crystal & case & theory & remark & core-level O 1s binding energy (from the vacuum level of the adsorbate-free surface, calibrated to one measured line) [eV] & core-level O 1s binding-energy shift (relative to the substrate's own line) [eV] \\
\hline
amorphous SiO$_{2}$ terminated with 2.1 OSiMe3 and 2.1 OH per nm² & O atom (in C3H6O2; bonded to H and C; donating an H bond to O) of reacted EtCOOH (turned into C4H9O2 (with CH3 from the slab, on Si)), coverage = 0.69/nm2 & HSE06 ΔSCF on r2SCAN+rVV10 geometries & its lab check passed, but had no case like this; one small patch, and a learned potential made the glass; the surface is metastable, as it has a lower form; other products may be lower & 537.35 & -0.19 \\